DFT results

ferroelectric orthorhombic HfO2, magnesium–titanium complex (Mg_Hf–Ti_Hf), charge -1, spin 1/2, about C1 symmetry, nucleus: Hf with 7 O at 2.02 to 2.25 Å, 2.25 Å from the atom with the most spin
functional: DD-PBE0 on HSE06 geometries
remark: this charge is never the stable one; the electron may be partly the host's own
net spin on the atom (in its Voronoi cell): -0.009 electrons